Calculated properties

Cr solute at the Σ3 (112)[1-10] STGB in fcc Cu (substitutional at the most open Cu site, one solute per 0.63 nm²) was studied in DFT-r2SCAN (remark: this method missed its lab check), where its dopant or impurity segregation energy, bulk Cu substitutional site as zero (negative if trapped) equals -0.17 eV.